- Ta2CrPd9 (No. 123), neutral Cr(Ta) center, supercell size: 24 atoms, reference: pure elements: PBEsol energy of formation 1.3 eV
- Cs2SeF2Cl4 (No. 139), neutral Cl(i) center, supercell size: 36 atoms, reference: pure elements: r²SCAN+D4 (remark: doubtful) energy of formation 1.0 eV
- Mg3Ru (No. 139), neutral V(Mg) center (site 3 of 3), supercell of 32 atoms, under ruthenium-rich conditions: PBEsol energy of formation 1.3 eV
- SnPt3S4Se4 (No. 156), neutral Sn(Pt) center (site 2 of 3), supercell size: 36 atoms, reference: pure elements: r²SCAN+D3(BJ) energy of formation 0.0 eV